With r²SCAN, we obtain for Be_Cu in CuPN2 (space group I-42d) (1-in-8 replacement) a cell parameter a of 4.415 Å, a unit-cell edge length c of 7.714 Å, a mean distance between the dopant and its 4 nearest neighbours of 1.891 Å and a relative change in volume per atom of -1.764 %.